First-principles data

Mo (bcc) sigma-5 (210)[001] symmetric tilt boundary containing S, substituting on the most compressed Mo site, one solute atom per 0.89 nm² by r2SCAN (remark: this method missed its lab check) => solute binding energy relative to a substitutional site in bulk Mo, negative if bound -1.12 eV